First-principles data

We ran MEAM (force field) on MoPt5 (No. 189) and found that its second-order elastic constant C44 is 61.40 GPa, its VRH Poisson's ratio is 0.381, its speed of sound (longitudinal, polycrystalline) is 4.294 km s⁻¹, its aggregate shear-wave velocity V_S is 1.884 km s⁻¹ and its θ_D from the mean sound velocity is 257.1 K.